DFT results

PBEsol on HSE06 geometries predicts that a C-on-Si antisite complexed with a substitutional Mg impurity at the Si site (CSi–MgSi) in 4H-silicon carbide (4H polytype, charge +1, spin 3/2, on the hexagonal site of Si and the quasi-cubic site of Si, about Cs symmetry, nucleus: Si with 4 C at 1.87 to 1.88 Å, 1.87 Å from the atom with the most spin) has a net spin on the atom (in its Voronoi cell) of 0.011 electrons.

HSE06 predicts that a substitutional N impurity at the O site complexed with a substitutional Ti impurity at the Hf site (NO–TiHf) in o-hafnia (space group Pca2_1, orthorhombic) (charge 0, spin 1/2, on the O site with 3 Hf at a mean 2.10 Å, about C1 symmetry, nucleus: Hf with 6 O at 2.03 to 2.24 Å and 1 N at 2.26 Å, 2.26 Å from the atom with the most spin) (remark: this charge is never the stable one; the electron may be partly the host's own) has a net spin on the atom (in its Voronoi cell) of -0.005 electrons and a net d spin on the atom (in its PAW sphere) of -0.007 electrons.

r²SCAN on HSE06 geometries predicts that a substitutional C impurity at the O site complexed with a substitutional Ti impurity at the Hf site (CO–TiHf) in HfZrO4 (HZO) (space group Pc, monoclinic) (polar orthorhombic phase, Hf and Zr in alternate (001) planes, charge +1, spin 1/2, on the O site with 2 Hf and 1 Zr at a mean 2.11 Å, about C1 symmetry, nucleus: O with 2 Zr at 2.00 to 2.08 Å and 1 Ti at 2.33 Å, 2.64 Å from the atom with the most spin) (remark: this charge is never the stable one) has a net spin on the atom (in its Voronoi cell) of 0.030 electrons.